- monoclinic HfO₂, native Hf interstitial, N↑ − N↓ equivalent to 0 μB at q = +2 and 1 μB at q = +1: HISS ΔQ (+2/+1) 2.47 amu^½ Å, largest shift in atomic position between the relaxed +2 and +1 charge states 0.13 angstrom
- monoclinic InGaZnO₄ (P2/m), vacancy on the Zn sublattice, ordered-cation model, N↑ − N↓ equivalent to 0 μB at q = 0 and 1 μB at q = -1, q = 0 not in its lowest-energy configuration but a metastable one: HSE06 (remark: one charge is never the lowest (negative U); may be a broken-symmetry spin state) ΔQ (0/-1) 3.02 amu^½ Å, largest shift in atomic position between the relaxed 0 and -1 charge states 0.20 angstrom
- 4H-SiC (P63mc), Ni on Si's site, on the hexagonal site of Si, net spin 1 μB at charge +1 and 2 μB at charge 0: HSE06 ΔQ (+1/0) 0.75 amu^½ Å, largest shift in atomic position between the relaxed +1 and 0 charge states 0.06 angstrom
- zinc-blende Si₀.₅Ge₀.₅, B in an interstitial position, chemically ordered alloy, total spin moment of 1 μ_B in the 0 charge state and 0 μ_B in the -1 charge state, with the -1 state in a metastable geometry: DD-r2SCAN (remark: one charge is never the lowest (negative U)) ΔQ (0/-1) 4.01 amu^½ Å, largest shift in atomic position between the relaxed 0 and -1 charge states 0.44 angstrom
- an O vacancy near the interface of SiO2 on 4H-SiC(1-100), 4.6 Å into the amorphous SiO2 from interface 2, at a site bonded to 2 Si: HSE06 (remark: one site in one model; this method missed its lab check; includes rebonding) ΔQ (+1/0) 19.1 amu^½ Å
- beta-Si₃N₄ (P6₃/m), Au dopant on a Si site, N↑ − N↓ equivalent to 1 μB at q = -2 and 0 μB at q = -3: r2SCAN ΔQ (-2/-3) 5.51 amu^½ Å, largest shift in atomic position between the relaxed -2 and -3 charge states 0.39 angstrom
- alpha-Al₂O₃ (R3̄c), native O interstitial, N↑ − N↓ equivalent to 2 μB at q = +2 and 1 μB at q = +1: HISS (remark: the same atoms are lower as another defect; the spin is unsure) ΔQ (+2/+1) 2.24 amu^½ Å, largest shift in atomic position between the relaxed +2 and +1 charge states 0.22 angstrom
- interstitial H near the strained-Si₀.₅Ge₀.₅/Si(001) interface (pseudomorphic), depth 1.4 Å in Si₀.₅Ge₀.₅ from interface 1, 1 Ge + 1 Si neighbours for q = +1, 1 Si for q = -1: HSE06 (remark: one site in one model; its depth differs with its charge; this method missed its lab check; includes rebonding) ΔQ (+1/-1) 6.4 amu^½ Å
- α-quartz SiO₂, Ir in an interstitial position, total spin moment of 2 μB in the +1 charge state and 1 μB in the 0 charge state, with a metastable structure in the +1 charge state: HISS ΔQ (+1/0) 9.31 amu^½ Å, largest shift in atomic position between the relaxed +1 and 0 charge states 0.55 angstrom
- Si, Se–vacancy pair, N↑ − N↓ equivalent to 2 μB at q = 0 and 1 μB at q = -1: HISS (remark: the spin is unsure) ΔQ (0/-1) 2.16 amu^½ Å, largest shift in atomic position between the relaxed 0 and -1 charge states 0.19 angstrom
- bixbyite In2O3 (Ia-3), Al on In's site, on the In site with 6 O neighbours at a mean 2.19 Å, net spin 1 μB at charge +1 and 0 μB at charge 0, in a metastable form at charge 0: DD-r2SCAN ΔQ (+1/0) 2.97 amu^½ Å, largest shift in atomic position between the relaxed +1 and 0 charge states 0.29 angstrom
- interstitial H near the interface of amorphous Al2O3 on β-Ga2O3(-201), 4.0 Å into the β-Ga2O3 from interface 2, bonded to 1 O at charge +1, bonded to 2 Ga at charge -1: HSE06 (remark: one site in one model; one charge is only metastable; this method missed its lab check; includes rebonding) ΔQ (+1/-1) 5.2 amu^½ Å
- monoclinic ZrO2 (P21/c), Re on Zr's site, net spin 0 μB at charge +3 and 1 μB at charge +2: DD-r2SCAN ΔQ (+3/+2) 1.71 amu^½ Å, largest shift in atomic position between the relaxed +3 and +2 charge states 0.14 angstrom
- β-Ga₂O₃, vacancy on the O sublattice adjacent to H in an interstitial position, O site with Ga coordination number 4 and average bond distance 2.01 Å, supercell moment 0 μB for charge +3, 1 μB for charge +2, metastable atomic arrangement for charge +2: DD-r2SCAN (remark: one charge is never the lowest (negative U); the pair isn't bound at some charges) ΔQ (+3/+2) 3.55 amu^½ Å, largest shift in atomic position between the relaxed +3 and +2 charge states 0.43 angstrom
- InP, Li dopant on an In site, N↑ − N↓ equivalent to 1 μB at q = -1 and 0 μB at q = -2: HISS ΔQ (-1/-2) 3.75 amu^½ Å, largest shift in atomic position between the relaxed -1 and -2 charge states 0.33 angstrom
- monoclinic ordered Hf₀.₅Zr₀.₅O₂ (Pc), Cu dopant on a Hf site, N↑ − N↓ equivalent to 1 μB at q = -2 and 0 μB at q = -3: HSE06 ΔQ (-2/-3) 4.50 amu^½ Å, largest shift in atomic position between the relaxed -2 and -3 charge states 0.49 angstrom